First-principles data

| compound | case | theory | remark | result |
|---|---|---|---|---|
| Ir(CH2CHCH2)(CO)3* → Ir(CH2CCH2)(CO)3* + H* on Ir(211) precovered with 7.7 CO/nm² | cell cross-section 1.82 nm^2 | harmonic transition-state theory on RPBE//rev-vdW-DF2 | an adsorbed state may be short-lived; it may split as it lands; may be too fast, as any rise to the separated fragments isn't counted; the reactant is unbound in this method, so this means little | log10 of the forward rate constant in s⁻¹ (200 °C) 13.0; log10 of the forward rate constant in s⁻¹ (300 °C) 13.1; log10 of the forward rate constant in s⁻¹ (400 °C) 13.1 |
| CH3CH(CH3)OH(ad) → CH3C(CH3)OH(ad) + H(ad) on Cp/Ru(0001) (Cp precoverage 1.9 × 10¹⁴ cm⁻²) | cell cross-section 1.59 nm^2 | harmonic transition-state theory on RPBE//rev-vdW-DF2 | may be too fast, as any rise to the separated fragments isn't counted; the reactant is unbound in this method, so this means little | log10 of the forward rate constant in s⁻¹ (200 °C) -0.2; log10 of the forward rate constant in s⁻¹ (300 °C) 2.0; log10 of the forward rate constant in s⁻¹ (400 °C) 3.6 |
| splitting of adsorbed H2 into 2 adsorbed hydrogen atoms on the molybdenum (110) surface bearing 2.3 acetylacetonate groups per square nanometer | 1.75 nm² cell, acac: acetylacetonate | harmonic transition-state theory on r2SCAN+rVV10//rev-vdW-DF2 | the same calculation in rev-vdW-DF2 missed its lab check on clean surfaces' barriers; the layer has a lower arrangement that the search missed | log10 of the forward rate constant in s⁻¹ (200 °C) 12.4; log10 of the forward rate constant in s⁻¹ (300 °C) 12.6; log10 of the forward rate constant in s⁻¹ (400 °C) 12.7; log10 of the backward rate constant in s⁻¹ (300 °C, per site at unit coverages) 3.0; log10 of the reaction probability per collision from the gas (300 °C, if the layer doesn't block it) 0.0 |
| elementary step cyclo[CCHCHCHCH]* + O* -> cyclo[CCCHCHCH]* + OH* on the Rh(100) surface | - | harmonic transition-state theory on rev-vdW-DF2 | this method missed its lab check on barriers | log10 of the forward rate constant in s⁻¹ (200 °C, per site at unit coverages) 1.5; log10 of the forward rate constant in s⁻¹ (300 °C, per site at unit coverages) 3.4; log10 of the forward rate constant in s⁻¹ (400 °C, per site at unit coverages) 4.7; log10 of the backward rate constant in s⁻¹ (300 °C, per site at unit coverages) 4.4 |